| Crystal | Symmetry | Case | Method | Remark | me* [m_0] |
|---|---|---|---|---|---|
| ZnCN2 | #166 | - | PBEsol+U | - | 0.70 |
| Zn2C3 | #12 | - | hybrid DFT (HSE06) | - | 1.03 |
| LiYPdGe | F-43m | - | DFT (PBEsol) | - | 0.39 |
| RbK2F3 | Immm | - | r2SCAN-L | - | 0.56 |
| Zn2SiGeN4 | Pc | - | DFT (r2SCAN) | - | 0.27 |
| RbKZn2P2 | #164 | - | DFT (PBEsol) | - | 0.14 |
| Au2HgSiS3Se | #8 | - | DFT (PBEsol) | doubtful: it relaxed to a cell whose proportions differ from the given one's by over 8% | 0.28 |
| ordered Ge0.75Si0.25 | #115 | P = 2 GPa | DFT (PBEsol) | - | 0.11 |